Task: estimate the r2SCAN result for the (01-18) surface of Dy2Hg3 (R-3m).
Answer: electron work function 3.74 eV

Task: estimate the r2SCAN result for Sc₃Cu₂Ga (11-20) (P-3m1).
Answer: electron work function 3.75 eV

Q: What does r2SCAN give for Ba₅Cr₅O₁₄ (10-10) (P-3m1)?
A: The electron work function is 3.32 eV.

Task: estimate the PBEsol result for Hf₂PdSb₃ (113) (P-4m2).
Answer: electron work function 4.41 eV

Task: estimate the r2SCAN result for Tc₄Al₁₁ (110) (P-1).
Answer: electron work function 4.07 eV

Q: What does r2SCAN give for the (301) surface of V4Zn5 (I4/mmm)?
A: The electron work function is 4.60 eV.

Q: What does r2SCAN give for Mn₈Co (301) (I4/mmm)?
A: The electron work function is 4.43 eV.

Task: estimate the PBEsol result for Ba₄Nb₂₅O₄₀ (100) (P2/m).
Answer: electron work function 3.07 eV

Task: estimate the r2SCAN result for CaIrSn₂ (112) (Cmcm).
Answer: electron work function 3.93 eV

Q: What does r2SCAN give for A15 V₃As (210) (Pm-3n)?
A: The electron work function is 4.28 eV.

Q: What does r2SCAN give for MnCuGa (10-12) (P6₃/mmc)?
A: The electron work function is 4.43 eV.

Q: What does r2SCAN give for Sc₄AsSe₃ (100) (I4/mmm)?
A: The electron work function is 3.05 eV.

Task: estimate the PBEsol result for the (100) surface of γ-Nb4N3 (I4/mmm).
Answer: electron work function 3.25 eV

Q: What does r2SCAN+rVV10 give for SrNi₂Ge (0001) (P6₃/mmc) (no spin)?
A: The electron work function is 2.49 eV.

Q: What does r2SCAN give for the (101) surface of Cu5Zn2Ge (I4/mmm)?
A: The electron work function is 4.58 eV.

Q: What does r2SCAN give for Ta₅N₆ (11-22) (P6₃/mcm)?
A: The electron work function is 4.11 eV.

Q: What does r2SCAN give for Ta₅Re₃ (104) (P4/mmm)?
A: The electron work function is 4.82 eV.

Q: What does r2SCAN give for the (01-15) surface of Y2Ni2Se (R-3m)?
A: The electron work function is 3.39 eV.

Q: What does r2SCAN+rVV10 give for In₂As₂Te₅ (0001) (P-3m1)?
A: The electron work function is 5.14 eV.

Q: What does PBEsol give for the (130) surface of Ta4N5 (I4/m)?
A: The electron work function is 3.32 eV.

Task: estimate the PBEsol result for Heusler Ru₂FeSi (211).
Answer: electron work function 4.52 eV

Q: What does r2SCAN give for Lu₅In₃ (10-12) (P6₃/mcm)?
A: The electron work function is 3.81 eV.

Task: estimate the r2SCAN result for Ba₁₀Bi₄O₃ (110) (I4/mmm).
Answer: electron work function 2.23 eV

Task: estimate the r2SCAN result for the (001) surface of LiSrCu (Pnma).
Answer: electron work function 2.45 eV